Simulation summary

Within r2SCAN, MnAgIn2Se2S2 (space group Fmm2) (remark: doubtful: it includes the strain energy of another functional's geometry) is found to have a ΔH_mix relative to MnAgIn2Se4 (I-42m) and MnAgIn2S4 (I-42m) of 0.051 meV per atom.